Computed values

triclinic PbFe4As10O22 (space group P-1), under biaxial strain of +1% in the (001) plane; HISS (remark: not the ground state); net magnetization: 0.54 Bohr magnetons per atom
CsSrCO3F (space group P-6m2), -1% biaxial strain in the (11-20) plane; DD-PBE0; calculated Eg^dir: 8.184 eV
rhombohedral Pb3ZnS3Se (space group R3m); PBEsol; ΔEf: -0.48 eV atom⁻¹
rhombohedral Y3Co7Pt2 (space group R-3m); LDA (remark: doubtful: it includes the strain energy of another functional's geometry); ΔEf: -0.34 eV atom⁻¹
wurtzite MnTe, under biaxial strain of +2% in the (10-10) plane; HSE06 (remark: not the ground state); net magnetization: 2.50 Bohr magnetons per atom
rhombohedral Sr2CuO2I (space group R-3m); MGGAC; conduction-band effective mass: 0.97 mₑ
tetragonal Mn2Pt3 (space group I4/mmm); PBEsol (remark: not the ground state); net magnetization: 1.65 Bohr magnetons per atom
monoclinic CsRbAgBi (space group P2_1/m); SCAN; volume: 41.5 A^3/atom
tetragonal PtPd3Ni4 (space group I4/mmm); EAM (force field); volume: 12.9 A^3/atom
Ti4PtGa (space group I422), +2.4% biaxial strain in the (110) plane; r2SCAN; volume: 16.9 A^3/atom
monoclinic NiAgIn2 (space group P2_1/m); HSE06; calculated Eg: 0.00 eV
CdNb2O6 (space group C2/m), -3.6% biaxial strain in the (001) plane; HSE06; calculated Eg: 4.92 eV
triclinic C14H14N4O6 (space group P-1), uniaxially strained by -1.2% along [010]; HSE06+D3; calculated Eg: 3.60 eV
Rh4Co6NiRu (space group P-1); PBEsol; net magnetization: 0.94 Bohr magnetons per atom
hexagonal YZnIn (space group P6_3/mmc); PET-MAD-S 1.6 (machine-learned potential); ΔEf: -0.59 eV atom⁻¹
SrAg3Al2 (space group P6/mmm); SevenNet-0 (machine-learned potential); volume: 21.4 A^3/atom
Hg4SSeTe2 (space group I-4), +0.8% biaxial strain in the (100) plane; r2SCAN; E_strained − E_unstrained: 0.446 meV atom⁻¹; average in-plane stress (tensile positive): 0.289 GPa
cubic PbIn2O4 (space group Fd-3m), using the CaIn2O4 cell parameters; PBEsol; isotropic Poisson ratio (VRH): 0.443; longitudinal wave velocity of the polycrystalline aggregate: 4.838 km/s; shear sound speed (polycrystalline): 1.544 km/s; θD^el: 216.4 K
SrPbW2O8 (space group I-4); GAM; ΔEf: -2.03 eV atom⁻¹
rhombohedral GaS (space group R-3m), under an applied pressure of 2 GPa; mBEEF; orientationally averaged effective hole mass (harmonic average): 0.443 mₑ
CrCo2PdN (space group P4/mmm); r2SCAN; volume: 11.3 A^3/atom
monoclinic C4Cl6 (space group C2/m); rVV10; calculated Eg^dir: 3.898 eV
orthorhombic Hg3BeS2Se2 (space group Cmm2); PET-MAD-S 1.6 (machine-learned potential) (remark: without LO-TO splitting); highest optical phonon frequency at Γ: 523 cm-1
tetragonal Na2InAlS4 (space group I-4); LDA+SOC; calculated Eg^dir: 2.461 eV
In2ScN3 (space group P3m1); PET-OMat-S (machine-learned potential); K0: 126 GPa
tetragonal Pb2IrO4 (space group I4/mmm); HSE06; N(E) within ~0.2 eV of EF: 0.237 states/eV per atom
monoclinic Ti2Zr2Se7Te (space group Pm); r²SCAN+D3(BJ); N(E) within ~0.4 eV of EF: 0.236 states/eV per atom
C2H10N2O5 (space group P21212); RS-DDH; calculated Eg^dir: 7.526 eV
orthorhombic Ti2P (space group Pnma); PBEsol; N(E) within ~0.4 eV of EF: 0.795 states/eV per atom
hexagonal K6AsBi (space group P-6m2); SevenNet-l3i5 (machine-learned potential); K0: 11 GPa
Ti3PtB4 (space group Pmmm); r2SCAN; volume: 10.3 A^3/atom
FePdNi (space group Cmcm); PBEsol+DMFT; calculated Eg: 0.00 eV